## Si: silicon with 1 C and 1 Si added, in charge state +2, structure c7a0d7
PBEsol results
net change in energy since the start: -0.66 eV